Computed values

Task: estimate the binary-encounter-Bethe (BEB) theory on G0W0 levels//ωB97X-D3(BJ) result for gaseous AlMe(OMe) (name: methoxo(methyl)aluminium) (remark: not checked against measurements).
Answer: Maxwellian-averaged ionization rate coefficient at an electron temperature of 2 eV 5.6e-16 m³/s, Maxwellian-averaged ionization rate coefficient at an electron temperature of 3 eV 3.4e-15 m³/s, Maxwellian-averaged ionization rate coefficient at an electron temperature of 5 eV 1.9e-14 m³/s and Maxwellian-averaged ionization rate coefficient at an electron temperature of 10 eV 8.7e-14 m³/s

Task: estimate the r²SCAN with semicore states result for an O atom (bonded to 2 Ga and 2 Zn at 1.92 to 2.14 Å) (the higher in coupling of 2 such) in Ga-Zn-O in the amorphous phase (Ga:Zn at. ratio 1:1) (quenched structure 4, no defects) (remark: such values missed their lab check; a learned potential made the glass).
Answer: ¹⁷O NMR quadrupolar coupling parameter C_Q 3.16 MHz

Q: What does rev-vdW-DF2//r²SCAN+rVV10 give for the etch step ClF3(g) → Cl (on 3 Ta) + 3 F (each on 3 Ta) (ClF3 breaking its Cl-F bond) on bare θ-TaN(0001), ending in Ta (0.89 nm² cell) (remark: not checked against measurements; its electronic state is in doubt; the surface is metastable, as it has a lower form)?
A: The reaction energy with the separated reactants as the zero of energy is -15.64 eV.

Task: estimate the HSE06-D3(BJ)//r²SCAN+rVV10 result for the reaction Mg-O-H* + TiCl4 → Mg-O-TiCl3* + HCl (next cycle's ligand exchange; following O-H* + MgCp2 → O-Mg(C5H5)* + CpH and then O-Mg(C5H5)* + H2O → O-Mg(OH)* + CpH; the grafted Mg is bonded to two O and one OH of the surface) on α-cristobalite SiO2(101) with 4.9 single silanols per nm² (1.63 nm² cell) (remark: not checked against measurements; the reference surface relaxed to a lower form; the starting fragment isn't quite the equation's).
Answer: E_rxn (non-interacting reactants to non-interacting products) -0.62 eV, E_rxn at the preferred site among those considered (non-interacting reactants to non-interacting products) -0.73 eV, energy of the adsorbed products relative to the separated reactants, prior to desorption -1.03 eV and desorption energy of the gas-phase product 0.41 eV

Task: estimate the RPBE at r²SCAN's lattice result for a defect pair of a substitutional carbon impurity at the arsenic site and a substitutional silicon impurity at the gallium site in GaAs (charge 0, C3v symmetry, local vibrational mode: the 3rd highest of 4, 2-fold degenerate).
Answer: harmonic vibrational frequency (64-site supercell, single k-point) 349 cm^-1

Task: estimate the PBEsol on r²SCAN geometries result for vacancy-mediated migration of calcium in NiSi2 in Fm-3m, #225 (Si sublattice, paired with V_Si, rich limits at the elemental references or the onset of spontaneous vacancy formation, other compounds not considered) (remark: the same calculation in r2SCAN missed its lab check; diffusion in real samples may be far faster).
Answer: activation energy of diffusion with equilibrium vacancies, Ni-rich 0.75 eV and activation energy of diffusion with equilibrium vacancies, Si-rich 1.43 eV

Q: What does harmonic transition-state theory on RPBE//rev-vdW-DF2 give for the reaction Ru(tmm)(CO)3* → Ru(tmm)(CO)2* + CO* on Ru(0001) precovered with 7.5 CO per nm² (1.59 nm² cell, tmm: trimethylenemethane) (remark: an earlier saddle may be higher; may be too fast, as any rise to the separated fragments isn't counted)?
A: The log10 of the reactive sticking probability at 300 °C, assuming no blocking by the layer is -19.4.

Q: What does hybrid DFT (HSE06) give for an As atom (bonded to 1 Si at 2.34 Å, 1 Ga at 2.53 Å and 1 In at 2.72 Å; bonded to the added Si; 0.6 Å into the In0.5Ga0.5As from the interface) at a Ga dangling bond (backed by three As) with Si in place of the Ga (charge +2; 1.4 Å into the In0.5Ga0.5As from the interface) in a stack of Al2O3/In0.5Ga0.5As(110) interface (remark: one small model of the interface; the alloy is an ordered stand-in)?
A: The arsenic partial atomic charge (IAO scheme, ground state) is -0.20 e.

Task: estimate the transition-state theory on r²SCAN+rVV10 result for the etch step (*GeH)(*Si)2Si(OH) + HF(g) + HF(g) → (*GeH)(*Si)SiF(OH) + *SiH + HF(g) (HF breaking the Si-Si back bond, with a second HF as the proton's relay) on Si0.5Ge0.5(100) with Si–OH and Ge–H on every dimer, alternating between the two sides of the row (reacting Si initially bonded to O (1.66 Å), Si (2.35 Å), Si (2.36 Å) and Ge (2.47 Å), breaking the 2.35 Å bond, cell area 1.22 nm²) (remark: this method missed its lab check on barriers; one random arrangement of the alloy).
Answer: base-10 logarithm of the first-order rate constant in s⁻¹ for reaction of the adsorbed reactant at 25 °C -9.0, base-10 logarithm of the first-order rate constant in s⁻¹ for reaction of the adsorbed reactant at 250 °C 0.2 and base-10 logarithm of the first-order rate constant in s⁻¹ for reaction of the adsorbed reactant at 600 °C 5.1

Q: What does optB88-vdW//rev-vdW-DF2 give for the reaction HiPr-amd* → iPr-amd* + H* on Ni/Si-terminated NiSi(010) (axes b < a < c) (HiPr-amd: N,N'-diisopropylacetamidine, iPr-amd: N,N'-diisopropylacetamidinate) (remark: the same calculation in rev-vdW-DF2 missed its lab check)?
A: The forward activation barrier from the adsorbed reactant is 1.11 eV and the transition-state energy relative to the gas-phase reactant is -1.31 eV.

Q: What does RPBE//r²SCAN+rVV10 give for the reaction Cu* + 2 Cl* + Htfac(g) → Cu vacancy + CuCl(tfac)(g) + HCl(g) (tfac = trifluoroacetylacetonate) at a top Cu atom (originally bonded to 4 Cl) on CuCl2(001) surface (A = 1.67 nm² per surface cell) (remark: r2SCAN+rVV10 missed its lab check on which materials etch; a lower magnetic state may exist; its electronic state is in doubt)?
A: The overall reaction energy per removed atom is 1.22 eV.

Q: What does r²SCAN+rVV10 give for ZnEt2 adsorbed on hydroxylated α-Al2O3(0001), with 5.1 terminal OH and 5.1 bridging OH per nm² (0.73 intact molecules per nm²)?
A: The shortest bond from adsorbate Zn to surface O is 2.32 Å and the maximum adsorption-induced Zn–C bond length change is 0.025 Å.

Q: What does ωB97X-D3(BJ) give for the transition state of the gas-phase reaction Hf(MeCp)2(CH3)2 + Si(O)(OSiH3)2 → Hf(OSi(OSiH3)2(cyclo[C(CH3)CHCHCHCH]))(MeCp)(CH3)2 (singlet path; second reactant: a molecular model of a silanone, which is an Si=O; surface modeled: silica)?
A: The length of the breaking Hf–C bond is 2.50 Å, the Hf–C Mayer BO (bond being broken) is 1.49, the incipient Hf–O bond distance is 2.27 Å, the Mayer bond index for the forming Hf-O bond is 0.36, the incipient Si–C bond distance is 2.82 Å and the Mayer bond index for the forming Si-C bond is 0.17.

Task: estimate the LAK on r²SCAN geometries result for a Ga atom (bonded to 5 O at 1.84 to 2.06 Å) in amorphous In-Ga oxide (In:Ga = 2:1) (defect-free, quenched sample 6) (remark: such values missed their lab check; a learned potential made the glass).
Answer: nuclear quadrupole coupling constant C_Q of ⁷¹Ga 13.8 MHz

Task: estimate the ωB97M-V//ωB97X-D3(BJ) result for the gas-phase dissociative ionization e⁻ + PdCl2(cod) → PdCl2 + cod⁺ + 2 e⁻ (cod: 1,5-cyclooctadiene) (remark: not checked against measurements).
Answer: reaction threshold energy from thermochemistry at 0 K 11.19 eV

Task: estimate the transition-state theory with Eckart tunneling on PW6B95-D3(BJ)//ωB97X-D3(BJ) result for the gas-phase protolysis Ti(CH3)2Cp2 + CH3OH → Ti(CH3O)(CH3)Cp2 + CH4 (remark: the same calculation in ωB97M-V missed its lab check on rates).
Answer: log10 of the bimolecular rate constant in cm³/(molecule·s) at 100 °C (high-pressure limit) -24.2, log10 of the bimolecular rate constant in cm³/(molecule·s) at 200 °C (high-pressure limit) -22.3, log10 of the bimolecular rate constant in cm³/(molecule·s) at 300 °C (high-pressure limit) -21.1 and log10 of the bimolecular rate constant in cm³/(molecule·s) at 400 °C (high-pressure limit) -20.2